Simulation summary

Ag₆CaCd₆ (Immm)
functional: r2SCAN+rVV10
formation energy: -0.14 eV/atom